Compound, Method, Remark, "Defect segregation energy, E_seg, from the WSi₂ bulk to the boundary (negative for attraction) [eV]"
diffusion of the W vacancy along the (211) twin boundary in C11b WSi2, GGA-PBEsol, not checked against measurements; may depend on the cell's width, -0.43